Within r2SCAN with HSE06 band edges, an Al_Zn center in wurtz-kesterite copper zinc silicon sulfide (growth conditions most conducive to defect formation) (remark: further charges may be stable) is found to have an E_f(q = +1, E_F = E_VBM) of -0.64 eV, an E_f(q = -1, E_F = E_VBM) of 4.25 eV and an E_f(q = -3, E_F = E_VBM) of 11.11 eV. Within HSE06, Ge on Si's site next to interstitial H in β-Si3N4 (space group P63/m) is found to have a defect magnetic moment μ in the q = +1 state of 0 Bohr magnetons and a defect magnetic moment μ in the q = -1 state of 0 Bohr magnetons. Within r2SCAN, a neutral In vacancy in Ni2In3 (space group P-3m1) (site 2d at 1/3 2/3 0.65, In-rich) is found to have a variation of the total magnetic moment of 0.0 Bohr magnetons. the AlNb2Zn3(01-12) surface (space group R-3m) (a half layer of Zn termination above Nb) was studied in r2SCAN, where its direction-averaged surface stress (tensile positive) equals 2.3 N/m.